Simulation summary

crystal	space group	functional	incompressibility [GPa]
Ba5As3O	I4/mcm	r2SCAN+rVV10	34
LiNbSiO5	Cmme	GGA-PBEsol	104
NaIn2AlF6	Fm-3m	r²SCAN	52
1T-SnSe2	P-3m1	r2SCAN+rVV10	33
intermetallic Li2CuAl	F-43m	r²SCAN	58
CsPt3Ga4	P4/mmm	r²SCAN	35
lutetium beryllium oxide Lu2BeO4	Pnma	r²SCAN	135
yttrium cobalt silicide Y2CoSi	P6_3/mmc	r²SCAN	55